DFT results

[r2SCAN+U] Li2CuFeRh4O9 in Cm: volume = 10.7 Å3/atom